First-principles data

We ran DFT-PBEsol on a single CuInP$_{2}$S$_{6}$-type layer of AgSbP$_{2}$S$_{6}$ (energy-minimized from a polar starting model) (remark: not checked against measurements; another form is lower than the polar one) and found that its lattice parameter a is 6.265 Å, its thickness d (outermost atomic plane to outermost atomic plane) is 3.38 Å, its vertical electric polarisation P_2D (upwards taken as positive) is 0.870 pC/m and its ΔV (vacuum above minus vacuum below) is 0.098 V. We ran DFT-PBEsol on nitrogen at an interstitial site in zirconium disilicide (space group Cmcm) (remark: not checked against measurements) and found that its relative formation energy of N (most stable site = 0) under extreme Zr-rich conditions, at which a native defect forms at no energy cost is 0.78 eV and its relative formation energy of N (most stable site = 0) under extreme Si-rich conditions, at which a native defect forms at no energy cost is 1.33 eV. When the protolytic elimination of HF from NbH$_{2}$F$_{3}$ + H$_{2}$ to form NbH$_{3}$F$_{2}$ in the gas phase is calculated with PBE0-D3(BJ)//ωB97X-D3(BJ) (remark: the same calculation in ωB97M-V missed its lab check on activation energies), the Δ‡H at 298 K (singlet PES, referenced to separated reactants) is 109.3 kJ/mol. We ran DD-RSH-CAM on I on As's site in CuAu-ordered GaAlAs2 (space group P-4m2) (an ordered alloy) (remark: a further charge may be stable) and found that its highest stable defect charge state is 2 e and its lowest value of q among the stable charge states is 0.00 e. We ran optB88-vdW//rev-vdW-DF2 on MoI$_{2}$_ads + H_ads → MoI_ads + HI_ads on mixed Mo/Si-terminated tetragonal MoSi$_{2}$(110) (remark: the same calculation in rev-vdW-DF2 missed its lab check; a lower path, on which other bonds change too, may exist) and found that its activation energy relative to the separately adsorbed reactants is 2.02 eV. When an O atom (bonded to 1 In, 2 Ga and 1 Zn; 3.16 Å from the defect) at an O vacancy (charge 0; the missing O was bonded to 3 In and 1 Ga; nearest metals Ga at 1.6 Å, In at 1.8 Å, In at 2.6 Å, In at 2.7 Å and Ga at 3.2 Å) in amorphous indium gallium zinc oxide with an atomic ratio of In:Ga:Zn = 1:4:1 is calculated with LAK on r2SCAN geometries (remark: such values missed their lab check; a learned potential made the glass), the ¹⁷O C_Q is 3.36 MHz. When a Ga atom (bonded to 4 O; 2.75 Å from the defect) at an O vacancy holding two H (charge 0; as two H on metals; the missing O was bonded to 3 In and 1 Zn; nearest metals In at 2.0 Å, In at 2.1 Å, Zn at 2.5 Å, In at 2.6 Å and Zn at 3.2 Å) in amorphous indium gallium zinc oxide with an atomic ratio of In:Ga:Zn = 2:1:3 is calculated with HSE06 on r2SCAN geometries (remark: such values missed their lab check; a learned potential made the glass), the C_Q(⁷¹Ga) is 17.8 MHz. We ran DFT-r2SCAN on an O atom (bonded to 3 In and 1 Ga at 1.99 to 2.20 Å) in amorphous InGaO_x (In/Ga = 1/2) (defect-free, melt-quenched sample 4) (remark: such values missed their lab check; a learned potential made the glass) and found that its ¹⁷O C_Q is -1.41 MHz and its η$_{Q}$ is 0.78. We ran PBEsol on r2SCAN geometries on Au impurity in molybdenum hemicarbide (space group Pbcn) (chemical-potential range limited by precipitation of the pure elements or by vacancies forming spontaneously, without other compounds as competing phases) (remark: not checked against measurements) and found that its Q$_{int}$ (equilibrium, Mo-rich, from the most stable site) is 4.65 eV and its Q$_{int}$ (equilibrium, C-rich, from the most stable site) is 4.95 eV. We ran DD-PBE0 on HSE06 geometries on the vacancy–hydrogen complex (V$_{\mathrm{Ga}}$–H$_{\mathrm{i}}$) in gallium monophosphide (charge 0, spin 1, about C3v symmetry, nucleus: Ga with 4 P at 2.34 to 2.37 Å, 2.34 Å from the atom with the most spin, mean of 3 alike) and found that its atomic spin population (Voronoi partitioning) is 0.005 electrons. We ran LAK on r2SCAN geometries on an O atom (bonded to 1 In, 1 Ga and 2 Zn; 3.21 Å from the defect) at interstitial H (charge -1; as H on metal; nearest metals Zn at 1.6 Å, Zn at 1.7 Å, In at 2.9 Å, In at 2.9 Å and Zn at 3.0 Å) in amorphous In-Ga-Zn oxide (In:Ga:Zn = 1:1:4) (remark: such values missed their lab check; a learned potential made the glass; usually not the lowest form at this charge) and found that its ¹⁷O C_Q is 1.70 MHz. We ran r2SCAN+rVV10//rev-vdW-DF2 on the reaction cyclo[C(CH)CCCHCH]* → cyclo[CCCCHCH]* + CH* on Al-terminated D023-ZrAl3(110) (remark: not checked against measurements) and found that its reaction energy with each species adsorbed separately is 0.48 eV. When an In vacancy in the interface region of HfO$_{2}$ on In-terminated InAs(001) (3.5 Å into the InAs from interface 2, the lower cation-terminated (001) face of InAs against HfO2, at a site bonded to 4 As) is calculated with HISS (remark: one site in one model; one charge is only metastable; a nearby site is lower; a lower state of another sort isn't counted; not converged with the cell's size; the same calculation in HSE06 missed its lab check), the thermodynamic charge-state transition energy (-1/-3) from the valence band top of InAs is 0.89 eV. When the band of the bend of CH bonded to three Si (mixed with the antisymmetric Si-C stretch of CH bonded to three Si; 4 modes per cell) at the reacting site before the step H* + H* → H2(g) (at two neighbouring atoms of a step's edge (C-H and C-H); with very narrow terraces) on H-covered (0001) surface of 4H-SiC with steps one bilayer high (2.6 nm² supercell) is calculated with r2SCAN+rVV10, the ω$_{harm}$ (intensity-weighted mean) is 957 cm-1 and the harmonic wavenumber ν̃ of the deuterated analogue (D instead of H) is 812 cm-1. We ran DFT-r2SCAN on the germanium–carbon complex (Ge$_{\mathrm{C}}$–C$_{\mathrm{i}}$) in cubic diamond (carbon) (charge -1, Cs symmetry, local vibrational mode: the highest of 5 found about its light atoms, mainly a stretch of C-C) (remark: the defect has a further local mode, which wasn't calculated) and found that its mode frequency (harmonic) is 1853 cm-1, its harmonic frequency with ¹³C substituted for ¹²C at the defect C atom is 1816 cm-1 and its harmonic vibrational frequency with carbon-13 substituted for carbon-12 at a neighboring site 1.32 Å from the defect's carbon atom is 1824 cm-1. When an O atom (bonded to 3 In; to 4 In without the defect; 3.47 Å from the defect) at an O vacancy holding two H (charge +2; as one H on metal and a hydroxyl; the missing O was bonded to 2 In and 1 Ga; nearest metals Ga at 1.8 Å, In at 2.0 Å, In at 2.3 Å, In at 3.2 Å and In at 3.5 Å) in amorphous indium gallium zinc oxide with an atomic ratio of In:Ga:Zn = 10:1:1 is calculated with DFT-r2SCAN (remark: such values missed their lab check; a learned potential made the glass), the ¹⁷O C_Q is 2.33 MHz and the η$_{Q}$ is 0.69.